DFT results

We ran DFT (r2SCAN) on ScCoH6 (C2/m) and found that its volume is 7 Å^3/atom.

When Rb3AlAs2 (Ibam) is calculated with hybrid DFT (HSE06), the theoretical VBM–CBM gap is 1.0 eV.

When NiPSc (P-62m, No. 189) is calculated with DFT (r2SCAN), the bulk modulus is 151 GPa.

When Br3IZr2 (P21/m, No. 11) is calculated with r²SCAN+rVV10, the volume is 28 Å^3/atom.